According to DFT-PBEsol, W segregated at the Σ7 (321)[-111] symmetric tilt grain boundary in fcc Rh (one solute atom per 0.81 nm²) (remark: the same calculation in r2SCAN missed its lab check) has a segregation energy at the most stable site, relative to a substitutional site in bulk Rh (negative = favorable segregation) of -0.01 eV.